crystal	symmetry	case	functional	electron affinity χ [eV]
(100) monoclinic In2Sr2O5 surface	C2/m, No. 12	9.6-Å-thick slab	r²SCAN+rVV10	2.4
monoclinic CdClI	P21/m, No. 11	freestanding sheet, 1L	r²SCAN+D3(BJ)+SOC	3.3
(100) monoclinic Nb2SnBaO8 surface	C2/m, No. 12	4.5-Å-thick slab	r2SCAN meta-GGA	4.1
Mn2GeO4	-	film with its surfaces parallel to the (010) planes, ~14 Å thick, outermost Mn replaced by Mg	r2SCAN meta-GGA	3.4